Compound, System, Functional, C-O bond length in the transition state (breaking bond) [angstrom], Magnitude of the imaginary frequency at the transition state in the rigid-slab approximation [1/cm], "q_ads(TS), net Bader charge [e]", Zero-point energy correction to the forward activation energy [eV]
elementary step CH₃OH* → CH₃* + OH* over Ir(111) in the presence of 3.9 preadsorbed CO species per nm², in-plane cell area 1.03 nm², rev-vdW-DF2, 2.14, 547, -0.14, -0.14